tetragonal Hf0.5Zr0.5O2 (P42/nmc), polar-phase (001) in-plane lattice, ε∥ = -3%, this phase in its lowest-energy epitaxial orientation, single quasirandom Hf16Zr16O64 supercell; r2SCAN+rVV10; average Bader charge of Hf 2.73 e; average Bader charge of Zr 2.69 e; average Bader charge of O -1.36 e
tetragonal HfO2 (P42/nmc), at its own relaxed lattice constants; r2SCAN+rVV10; average Bader charge of Hf 2.74 e; average Bader charge of O -1.37 e
antipolar orthorhombic (Pbca) HfO2 with uncompensated vacancies on 1.56% of the O sites, clamped to the polar phase's (001) plane at -2% biaxial strain, in its own lowest orientation, Hf32O63 cell; r2SCAN+rVV10; average Bader charge of Hf 2.69 e; average Bader charge of O -1.37 e